Calculated properties

Mn3WO6 [R-3] | PBEsol+DMFT (remark: not the ground state) | largest lasting moment of a d shell in the paramagnet 4.825 μB | largest instantaneous moment of a d shell 4.843 μB
V1 W2(001) surface [I4/mmm], 18.5 Å slab | r2SCAN+rVV10+SOC | surface energy 4.9 J/m²
Hf1 In1 Pd1 [P6̄2m] | r²SCAN | lattice constant a 7.503 Å | lattice constant c 3.517 Å | density 11.62 g/cm³ | mean distance to the nearest neighbour 2.773 Å | shortest distance between two atoms 2.685 Å
Ag1 Ga10 La2 [C2/m] | r²SCAN | lattice constant a 6.360 Å | lattice constant b 6.362 Å | lattice constant c 13.24 Å | density 6.916 g/cm³ | mean distance to the nearest neighbour 2.664 Å | β of the conventional cell 103.9 °
Rh1 Ti2 W1(110) surface [P4/mmm], 4.4 Å slab | r2SCAN+rVV10 | calculated band gap 0.0 eV
ordered Zn₀.₇₅Cd₀.₂₅Se [Amm2] | WC (remark: doubtful: it includes the strain energy of another functional's geometry) | energy of mixing from ZnSe and CdSe in the P42/mnm structure 13.56 meV/atom
S1 Sr1, slab cut parallel to the (001) plane, ≈15 Å thick, Sr → Cd substitution at the outermost Sr sites | BLYP | calculated smallest direct gap 0.912 eV
As1 La1 Pt1 [P6₃/mmc], neutral Pt vacancy, supercell size: 24 atoms, reference: pure elements | PBEsol | formation energy 1.3 eV
In2 N7 Sc2 Y3 [Imm2], Cd dopant on an In site (site 2 of 2), 1 out of 4 | PET-MAD-S 1.6+D3(BJ) (machine-learned potential) | substitution energy 1.4 eV
As1 H3 K3 Na3 P2 [R3] | r²SCAN | volume 23 Å³ per atom
Cu2 V1(101) surface [I4/mmm], 9.8 Å slab | HISS (remark: doubtful: it includes the strain energy of another functional's geometry) | surface energy 2.1 J/m²
Sc8RuCu2 [C2/m] | PET-OMAD-S (machine-learned potential) (remark: without LO-TO splitting) | highest zone-center phonon 267 cm⁻¹
Al3 Ge2 La3 Rh1(101̄0) surface [P6̄2m], 12.5 Å slab | HSE06 | density of states within about 0.2 eV of the Fermi level 0.394 states/eV per atom
Ag1 In1 Se4 Sn1 [Imma] | PBEsol | formation energy -0.4 eV per atom
Cu5 Pd1 Zn6 [Cmmm] | r²SCAN | density of states within about 0.4 eV of the Fermi level 0.265 states/eV per atom
Al4 Co3 [R3m] | HSE06 | density of states within about 0.2 eV of the Fermi level 0.296 states/eV per atom | spin polarisation near the Fermi level -19.36 % | largest spin moment on one atom 1.902 μB
As1 Se3 Tl1(100) surface [P2₁], 14.3 Å slab | r²SCAN | calculated band gap 1.1 eV
Cu1 La1 O8 W2 [P1̄], F dopant on an O site (site 7 of 8), 1 out of 16 | DD-RSH-CAM | calculated widest gap near the Fermi level 2.841 eV | calculated gap between filled and empty levels 2.841 eV | net spin moment of the cell 1 μB | largest spin moment on one atom 0.448 μB
ordered InP₀.₅As₀.₅(110) surface [P4/mmm], 8.3 Å slab | PBEsol+D3(BJ) (remark: doubtful: it includes the strain energy of another functional's geometry) | surface energy 0.9 J/m²
Nb2 Ru1 Si2 [C2/m], neutral Ru vacancy, 30-atom simulation cell | r2SCAN+D3(BJ) | calculated gap between filled and empty levels 0.000 eV
Cu1 Fr1 O2(100) surface [Cmcm], 11.0 Å slab | r²SCAN | surface energy 0.2 J/m²
Li2TlCl3 [Immm], (010) surface, 7.7 Å film | r2SCAN+SOC | ionization energy 6.5 eV
HfZr2STe5 [Cm], sheet, 2 layers | r2SCAN+D3(BJ) | calculated band gap 0.0 eV
Sc3 Zr1 [P6̄m2] | HSE06 | calculated band gap 0.0 eV
As1 La1 S1 Sr1 [R3m] | r²SCAN | hole mass (harmonic mean over directions) 0.619 m_e
La5Co2Te [Fmmm], Al substituting for Co, 1 in 8 | HSE06 | substitution energy -2.0 eV
Mo2SeTe3 [Cm], sheet, 1 layer | r2SCAN+rVV10 (remark: doubtful) | ionization energy 5.3 eV
WNi4 [I4/m], (101) surface, 9.0 Å film | HSE06 | density of states within about 0.2 eV of the Fermi level 0.482 states/eV per atom
Al1 N1 V3 [Cmcm] | HSE06 | calculated band gap 0.0 eV
Hg1 Mg1 Se1 Te1 [Pmm2], neutral Hg vacancy, supercell size: 32 atoms, reference: pure elements | PBEsol (remark: doubtful) | formation energy 2.1 eV
O6 U1 V2 [P3̄1m], Ga dopant on a vanadium site, 1 out of 6 | r²SCAN | net spin moment of the cell 10 μB | largest spin moment on one atom 1.111 μB
Ba3 O8 Sr3 Ti1 [C2/m] | HSE06 (remark: doubtful: two programs disagree under PBEsol) | electron effective mass 0.61 electron masses